Computed values

With HISS+SOC, we obtain for SrSnP2O8 (P-3) a C13 of 37.47 GPa, a C33 of 78.89 GPa, a C44 of 28.87 GPa, a VRH Poisson's ratio of 0.234, an aggregate compressional wave velocity VP of 4.734 km/s and a transverse sound velocity vt of the polycrystalline aggregate of 2.792 km/s.